silicon interstitial in amorphous Ru₇₀Ta₃₀, relaxed from the largest voids, mean over sites by PBEsol on r2SCAN geometries (remark: the same calculation in r2SCAN missed its lab check; a learned potential made the glass; other atoms move most in some hops; single hops understate the barrier to diffusion) -> smallest single-jump activation barrier 1.13 eV
aqueous [Ga(NO3)(OH)(H2O)4]⁺, octahedral, singlet, ligand bound by 1 O; ligand, in any protonation state: nitrate by ωB97M-V/SMD//B3LYP-D4 with no outer waters -> E_HOMO -10.935 eV, LUMO energy level (E_LUMO, potentially a diffuse state) 0.318 eV, implicit-solvent free energy of solvation -397.3 kJ/mol, dipole moment μ about the centre of mass 10.05 D
Si–C bond cleavage by aqueous HF₂⁻ in the low-k organosilicate cluster model Si(OSiH₃)₂(OH)-CH₃, 3 further explicit waters, etchant at 1 mol/L, associative path by ωB97M-V/SMD//B3LYP-D4 (remark: this method missed its lab check) -> activation free energy at 25 °C (largest rise from the reactants or any earlier minimum) 158.8 kJ/mol, per-bond log10 TST rate (rate in s⁻¹) for 1 M etchant at T = 25 °C -15.0, log10 k_Eyring (second order, per bond, k in L mol⁻¹ s⁻¹, dilute limit, 25 °C) -15.0
c-boron monophosphide, As at an interstitial site, with the pure elements as reservoirs by r2SCAN with HSE06 band edges (remark: a lower state may be missing; not converged with the cell's size; not checked against measurements) -> formation energy with the Fermi level at midgap 9.41 eV, equilibrium charge state for a mid-gap Fermi level 0.00 e
the gas-phase dissociative ionization e⁻ + CH2BrI → CH2I⁺ + Br + 2 e⁻ by CCSD(T)//ωB97X-D3(BJ) -> 0 K thermochemical threshold energy 10.96 eV
ZrO₂:Ba (Pca2₁, 6.25% cation-site substitution, 3.12% of O sites vacant for charge balance), (111) film at +2% biaxial strain, one quasi-random Zr30Ba2O62 cell, single domain, axis 1 the long one and 3 along the polarization as counted from fluorite by r2SCAN+rVV10 (remark: the polar phase is strongly distorted) -> clamped-ion term e33^(0) 0.41 C m⁻², internal-strain contribution to the piezoelectric constant e33 -3.05 C m⁻², clamped-ion elastic constant C33 408 GPa
near-interfacial V_O defect containing 2 added H atoms, a-Al₂O₃ on a-InGaZn₄O₇, 5.2 Å into the amorphous Al2O3 from interface 1 by hybrid DFT (HSE06) (remark: one site in one model) -> net spin magnetic moment in charge state +2 0.00 μB
one Y atom on free-standing monolayer 1T-SnS2 with one S vacancy in the upper face by rev-vdW-DF2 on r2SCAN+rVV10 geometries (remark: the same calculation in r2SCAN+rVV10 missed its lab check) -> E_ads at the most favorable site, referenced to the isolated atom, positive for binding 7.90 eV, transition-state energy relative to the isolated atom, for passage through the sheet -5.52 eV, energy at the most stable site relative to an adatom on the pristine sheet -1.88 eV, energy at the through-sheet saddle point with respect to an adatom on the defect-free sheet 0.50 eV
polar o-HfO₂ co-doped on the cation sublattice with Sc (12.5%) and Ta (12.5%), stress-free, one quasi-random Hf24Sc4Ta4O64 cell by DFT-LDA -> mean static dielectric constant at fixed strain 22.1, ε_aa(0) at fixed strain, a being the long axis 20.1, ε_22^S (static) 24.5, static dielectric constant along the polar c axis at fixed strain 21.9
Pnma Rh2Si(010) roughened by 0.5 monolayer of its own atoms on random lattice sites, mean of 2 samples, 80 Å² surface cell by r2SCAN + Boltzmann transport (remark: this method missed its lab check on pure metals; a wider cell would probably scatter more) -> diffuse scattering fraction 1 - p (0 for specular scattering) 0.696, current-direction-averaged slope of film resistivity versus inverse thickness per surface, thick-film limit 16.35 μΩ cm nm, Δρ·d per surface, thick-film limit, I ∥ [100] 21.77 μΩ cm nm, Δρ·d per surface, thick-film limit, I ∥ [001] 10.93 μΩ cm nm
reaction Rh(cod)(Cp)* → Rh(cod)* + (Cp)* on Rh(111) precovered with 5.1 H per nm², 1.57 nm² cell, cod: 1,5-cyclooctadiene by harmonic transition-state theory on rev-vdW-DF2 (remark: this method missed its lab check on clean surfaces' barriers; the path may rise further; only an estimate, as no saddle converged; may be too fast, as any rise to the separated fragments isn't counted) -> lg(k_fwd/s⁻¹) at 200 °C 7.0, lg(k_fwd/s⁻¹) at 300 °C 8.0, lg(k_fwd/s⁻¹) at 400 °C 8.6
aluminum interstitial in amorphous Pd₈₀Si₂₀, relaxed from the largest voids, mean over sites by DFT (r2SCAN) (remark: this method missed its lab check; a learned potential made the glass; other atoms move most in some hops; single hops understate the barrier to diffusion) -> smallest single-jump activation barrier 0.60 eV